We ran HSE06 on a complex of a S-on-N substitution and a Fe-on-Ga substitution in wurtzite GaN (charge 0, spin 2, about Cs symmetry, nucleus: Ga with 4 N at 1.91 to 1.97 Å, 3.23 Å from the atom with the most spin, mean of 2 alike) (remark: the isotropic part lacks core polarization) and found that its gallium-69 contact hyperfine constant is 11.2 MHz and its b(⁶⁹Ga) (axial hf term, A∥ = a + 2b) is 0.82 MHz.